| crystal | symmetry | system | theory | remark | result |
|---|---|---|---|---|---|
| Ge:ZrO2, tetragonal P42/nmc, 3.12% cation-site substitution with 3.12% O-site vacancies that are not charge-compensated | - | 0 GPa, Zr31GeO62 quasirandom supercell, single configuration | HSE06 on r2SCAN+rVV10 geometries | not checked against measurements | calculated E_gap (counting any defect levels) 2.1 eV |
| V_O in a-In2O3 | - | 180-atom supercell, sample 3, EF at the CBM, referenced to ½O2 | DD-PBE0 | a learned potential made the glass; not checked against measurements | combined formation (lowest) and long-range migration energy, E_f + Eb, in the +2 charge state 2.93 eV |
| a-InGaZnO4 obtained at a quenching rate of 3 K ps⁻¹ | - | O atom (neighbours Ga at 1.84 Å (which has 4 O), Ga at 1.91 Å (5 O), Zn at 2.09 Å (4 O), In at 2.65 Å (6 O); 2.54 Å from the defect) at interstitial H (charge -1; as H on metal; nearest metals Zn at 1.8 Å, Zn at 2.0 Å, Ga at 2.0 Å, Ga at 2.8 Å and Zn at 3.1 Å) | HSE06 ΔSCF on r2SCAN geometries | not checked against measurements; a learned potential made the glass; usually not the lowest form at this charge; without the cell's charged background, about 0.2 eV higher per unit of positive charge | O 1s core-level binding energy shift relative to the O average in the defect-free film -0.56 eV |
| gas-phase dissociative ionization e⁻ + HfCpH3 → HfH3 + Cp⁺ + 2 e⁻ | - | - | B2GP-PLYP-D3(BJ)//ωB97X-D3(BJ) | not checked against measurements | thermochemical reaction threshold ΔE(0 K) 13.30 eV |
| cubic diamond (C) | - | Mn on C's site, charge -1 | HSE | from a small supercell, whose images affect the defect strongly | onsite force constant Φii of the manganese atom along any direction 47.4 eV/Å² |
| dissociative (e,2e) reaction of gas-phase GeFBr2 leading to neutral GeFBr and the Br⁺ ion | - | - | PBE0-D3(BJ)//ωB97X-D3(BJ) | not checked against measurements | thermochemical reaction threshold ΔE(0 K) 13.21 eV |
| α-Al2O3 | R-3c, No. 167 | H_i migration, path: the lowest for long-range travel, charge +1 | r²SCAN | not checked against measurements | migration barrier at a hydrostatic volumetric strain of -1.5% 0.893 eV; migration barrier at a hydrostatic volumetric strain of +1.5% 0.867 eV; Em at -2% biaxial (001) in-plane strain 0.861 eV; Em at +2% biaxial (001) in-plane strain 0.895 eV; minimum hopping barrier among orientations at ε = -1% under uniaxial stress σ ∥ [100] 0.855 eV; minimum hopping barrier among orientations at ε = +1% under uniaxial stress σ ∥ [100] 0.892 eV |
| low-k OSG hydrolysis in water with HF assisting (cluster Si(CH3)3-OSiH3, Si-O bond broken) | - | with 3 extra water molecules treated explicitly, 1 mol L⁻¹ etchant, direct pathway involving no adduct | PBE0-D3(BJ)/SMD//B3LYP-D4 | this method missed its lab check; the change with temperature is unreliable | common logarithm of the transition-state theory (TST) rate per bond per second in 1 molar etchant at 80 °C -5.2 |
| Si(100)-(2×1) with one Br on each dimer atom and adsorbed SiH4 | - | molecular adsorption, coverage 0.85 nm⁻² | RPA@PBEsol//r2SCAN+rVV10 | not checked against measurements | adsorption energy, defined as E(adsorbate/surface) − E(surface) − E(free adsorbate) -0.12 eV |
| Mo(110) surface reaction step MoO2I2(s) + Si(CH3)3(s) → MoO2I(s) + SiI(CH3)3(s), with (s) denoting an adsorbed surface species | - | - | harmonic transition-state theory on r2SCAN+rVV10//rev-vdW-DF2 | the same calculation in rev-vdW-DF2 missed its lab check on barriers; a bond is so stretched that an adsorbate may be little more than its pieces | log10 of the reverse rate coefficient in s⁻¹ per surface site at 300 °C, for unit coverages of the reacting species 4.8 |
| (11-20) 180° domain wall in R3c Li0.909Na0.091NbO3 | - | the Y wall, one random arrangement of 220 sites | r2SCAN+rVV10 | - | a-axis length of the single-domain crystal 5.155 Å; single-domain lattice parameter c 13.835 Å |
| reaction Mo((CH3)3CN)2(N(CH3)2)N* + H* → Mo((CH3)3CN)2N* + HN(CH3)2* on Mo/N-terminated β-Mo2N(001) | - | - | harmonic transition-state theory on r2SCAN+rVV10//rev-vdW-DF2 | the same calculation in rev-vdW-DF2 missed its lab check on barriers; the program warned about an electronic state | log10 of the forward rate coefficient in s⁻¹ per surface site at 200 °C, for unit coverages of the reactants -4.5; log10 of the forward rate coefficient in s⁻¹ per surface site at 300 °C, for unit coverages of the reactants -1.3; log10 of the forward rate coefficient in s⁻¹ per surface site at 400 °C, for unit coverages of the reactants 0.9; log10 of the reverse rate coefficient in s⁻¹ per surface site at 300 °C, for unit coverages of the reacting species 3.9 |